Crystal, Symmetry, Case, Theory, Remark, Result, observed
B₄CoMn, "Pmm2, orthorhombic", -, GGA-PBE, -, DOS within ~0.2 eV of EF 0.270 states/eV per atom, -
SiC, P-6m2, "sheet, 1 layer", LAK, doubtful: it includes the strain energy of another functional's geometry, ΔHf 0.19 eV/atom, -
ordered GeSe₀.₅Te₀.₅(010) surface, "Cm, monoclinic", 6.1 Å film, HSE06@PBE, -, E_vac − E_CBM 4.12 eV, -
CoNiGe2Si2, R3m, "Pd substituting for Co, 1 in 4", RPBE, -, DOS within ~0.4 eV of EF 0.338 states/eV per atom, -
SSeSn(110) surface, "I4₁md, tetragonal", 7.9 Å film, GGA-PBEsol, -, E_vac − E_CBM 5.11 eV, -
Zn2SSe, R3m, "Cl substituting for Se, 1 in 7", GGA-PBE, -, unit-cell edge length a 3.973 Å; unit cell dimension c 19.51 Å; average distance from the dopant site to its 4 nearest neighbors 2.630 Å; relative change in volume per atom 2.030 %, -
Ba2SrTi3O9, P-3m1, -, GGA-PBE, doubtful: it includes the strain energy of another functional's geometry, ΔHf -3.06 eV/atom, -
Al₂AsInP₂, "P3m1, trigonal", "Si_As defect, 1 in 9", MACE-MPA-0 (machine-learned potential), -, ΔE_sub 1.41 eV, -
ordered GaSe₀.₅S₀.₅(110) surface, "Pmn2₁, orthorhombic", 10.4 Å film, GGA-PBEsol, -, calculated direct band gap 1.458 eV, -
tetragonal Si₂W(110) surface, -, 6.8 Å film, GGA-PBEsol, -, WF 4.43 eV, Si2W (I4/mmm): work function 4.7 eV (300 K)
Cs₂F₆FeTl(110) surface, "Fm-3m, cubic", 6.6 Å film, GGA-PBE, -, ionisation energy 5.44 eV, -
Pt3S2Se4, P-3m1, "Al substituting for Pt (next to 6 Se), 1 in 12", GFN1-xTB (tight binding), -, DOS within ~0.4 eV of EF 0.305 states/eV per atom, -
Bi3Te2Se, P3m1, "S substituting for Se (3-fold site), 25% S", PBE+D3(BJ), -, unit-cell edge length a 4.342 Å; unit cell dimension c 23.28 Å; average distance from the dopant site to its 3 nearest neighbors 2.822 Å; relative change in volume per atom -0.628 %, -
ordered Hf₀.₇₅Zr₀.₂₅O₂, "P-42m, tetragonal", -, r²SCAN, -, calculated largest gap near EF 4.984 eV; calculated E_LUMO − E_HOMO 4.984 eV, -
C₃N₃Nb₄V₂(100) surface, "C2/m, monoclinic", 4.6 Å film, GGA-PBE, -, WF 4.12 eV, -
HfSe₆TaZr, "P312, trigonal", -, PET-MAD-S 1.6 (machine-learned potential), doubtful: it includes the strain energy of another functional's geometry, ΔHf -1.30 eV/atom, -
Pd₃Rb₂Te₄, "Fddd, orthorhombic", -, r²SCAN, -, volume 32.1 Å^3/atom, -
Al₂As₃Ga, "P3m1, trigonal", -, r²SCAN, -, ΔHf -0.57 eV/atom, -
Na₂S₃Zn₂(010) surface, "P2₁/c, monoclinic", 3.5 Å film, PET-OMAD-S (machine-learned potential), -, surface energy σ 0.36 J/m2, -
HgPbSTe, "R3m, rhombohedral", "neutral Pb_Hg defect, 32-atom cell", r²SCAN, -, average nearest-neighbor outward relaxation at the defect site 0.120 Å; displacement d_max of the most displaced host atom 0.299 Å, -
ordered AlP₀.₅As₀.₅, "R3m, rhombohedral", "Ge_Al defect (next to 3 As and 1 P), under -1% of biaxial strain in the (0001) plane ({111} on the underlying cubic axes), 1 in 14", LDA, -, calculated largest gap near EF 1.198 eV; calculated E_LUMO − E_HOMO 0.000 eV, -
GaSe₂Tl, "P-6m2, hexagonal", "neutral Tl_Ga defect, 32-atom cell, from the pure elements", PBE+D3(BJ), doubtful, formation energy 0.74 eV, -
Ti3Ta2NbC6, P2/m, -, PET-OMAD-S (machine-learned potential), -, transverse acoustic velocity vT in polycrystalline form 4.262 km/s; θD from elastic constants 644.1 K, -
HfMoN₂(11-20) surface, "P-6m2, hexagonal", 7.3 Å film, GGA-PBE, -, DOS within ~0.2 eV of EF 0.339 states/eV per atom, -
NaBiSSe, R3m, "neutral Na vacancy, 28-atom cell", GGA-PBEsol, doubtful, total spin magnetic moment of the cell 0.028 μ_B; highest spin magnetic moment among all atomic sites 0.001 μ_B, -
ordered Al₀.₄Ga₀.₆As, "Cm, monoclinic", "Ti_Al defect (site 2 of 2), 1 in 6", GGA-PBE, doubtful, ΔE_sub 0.89 eV, -
Ge₂Sc₂Se₅, "P-3m1, trigonal", -, r²SCAN, -, calculated bandgap 0.97 eV, -
Al₅AsInP₅, "R3, rhombohedral", -, PBE+D3(BJ), -, orientationally averaged effective hole mass (harmonic average) 0.419 m0, -
SnGe2, P3m1, "neutral Ge-on-Sn antisite (site 2 of 2), 24-atom cell", PBE+D3, -, DOS within ~0.4 eV of EF 0.083 states/eV per atom, -
TaNb, Pm-3m, -, PET-OMAD-S (machine-learned potential), -, volume 17.6 Å^3/atom, -
MoS₃TaTe, "P3m1, trigonal", -, PBE+D3(BJ), -, DOS within ~0.4 eV of EF 0.451 states/eV per atom, -
IrNiSi₂(110) surface, "Pmc2₁, orthorhombic", 8.7 Å film, GGA-PBE, -, average nearest-neighbor distance ⟨dNN⟩ 2.319 Å; slab thickness d between the centres of the outermost atoms 7.143 Å; minimum interatomic distance 2.282 Å, -